Simulation summary

Task: estimate the r2SCAN-D4//ωB97X-D3(BJ) result for gaseous Mg(NCO)2 (name: bis(isocyanato)magnesium) (remark: not checked against measurements; this method's vertical and adiabatic electronic energies are in an impossible order, so at least one is poor).
Answer: vertical ionization potential 9.78 eV and AIE 9.86 eV

Q: What does B2GP-PLYP-D3(BJ)//ωB97X-D3(BJ) give for gaseous MoCl5(hmds) (name: (bis(trimethylsilyl)amido)pentachloromolybdenum) (remark: not checked against measurements)?
A: The vertical ionization potential is 9.42 eV, the vertical EA is 3.18 eV, the AEA is 3.80 eV and the first VDE of the corresponding monoanion is 3.86 eV.

Q: What does PBE0-D3(BJ)//ωB97X-D3(BJ) give for gaseous RhCp(vtms) (name: (cyclopentadienyl)(vinyltrimethylsilane)rhodium) (remark: not checked against measurements)?
A: The vertical ionization potential is 6.47 eV, the AIE is 6.22 eV, the adiabatic EA with rearrangement of the anion is 0.99 eV and the E(neutral) − E(anion) at the rearranged anion geometry is 1.72 eV.

Task: estimate the CCSD(T)//ωB97X-D3(BJ) result for gaseous nacnac (name: the neutral radical of the N,N'-dimethyl-2,4-pentanediiminato ligand) (remark: not checked against measurements).
Answer: vertical ionization potential 7.73 eV, adiabatic ionization energy (rearranged cation) 4.48 eV, vertical EA 1.33 eV and first VDE of the corresponding monoanion 1.91 eV

Task: estimate the ωB97M-V//ωB97X-D3(BJ) result for gaseous CoCp(py) (name: (cyclopentadienyl)(pyridine)cobalt) (remark: not checked against measurements).
Answer: vertical ionization potential 5.43 eV and AIE 5.44 eV

Task: estimate the ωB97M-V//ωB97X-D3(BJ) result for gaseous Hf(SiH3)(NMe2)3 (name: tris(dimethylamido)(silyl)hafnium) (remark: not checked against measurements).
Answer: vertical ionization potential 8.22 eV and AIE 7.54 eV

Task: estimate the r2SCAN-D4//ωB97X-D3(BJ) result for gaseous La(NH2)(OiPr)2 (name: amidodiisopropoxolanthanum) (remark: not checked against measurements).
Answer: vertical ionization potential 7.64 eV, AIE 7.18 eV, vertical EA 0.38 eV, AEA 0.48 eV and first VDE of the corresponding monoanion 0.56 eV

Q: What does B2GP-PLYP-D3(BJ)//ωB97X-D3(BJ) give for gaseous SbCl2(NEt2) (name: dichloro(diethylamido)antimony) (remark: not checked against measurements)?
A: The vertical ionization potential is 8.52 eV, the AEA is 1.44 eV and the first VDE of the corresponding monoanion is 2.91 eV.

Task: estimate the PBE0-D3(BJ)//ωB97X-D3(BJ) result for gaseous Co(MeCp)(C4H6) (name: (butadiene)(methylcyclopentadienyl)cobalt) (remark: not checked against measurements; the double hybrid and the other functionals disagree).
Answer: vertical ionization potential 6.57 eV and AIE 6.24 eV

Q: What does CCSD(T)//ωB97X-D3(BJ) give for gaseous LaEt3 (name: triethyllanthanum) (remark: not checked against measurements)?
A: The vertical ionization potential is 7.45 eV, the AIE is 6.61 eV, the AEA is 0.27 eV and the first VDE of the corresponding monoanion is 0.63 eV.